First-principles data

crystal  space group  case  method  lowest optical phonon at the zone centre (negative if imaginary) [cm⁻¹]
Nb6W  C2/m  -  r2SCAN meta-GGA  89.74
AlInTeS5  P1  with the lattice vectors of InGaTeS5  HSE06 hybrid DFT  33.71